With DFT-r2SCAN, we obtain for a Ga atom (bonded to 4 O; 2.24 Å from the defect) at interstitial H (charge -1; as a hydroxyl; nearest metals Zn at 2.2 Å, Ga at 2.2 Å, Ga at 2.6 Å, Zn at 2.8 Å and In at 3.1 Å) in amorphous InGaZnO$_{4}$ (remark: not checked against measurements; a learned potential made the glass; metals trap two of the electrons, and in HSE06 such forms are almost never as stable as charge +1; includes a lasting rearrangement of the glass; without the cell's charged background, about 0.2 eV higher per unit of positive charge; with the core hole its sign may differ) an initial-state Ga 1s core-level shift (CLS) from the mean Ga binding energy in the defect-free film of 0.10 eV and a Ga 1s binding energy shift in the initial-state approximation, relative to the same atom without the defect of 0.01 eV.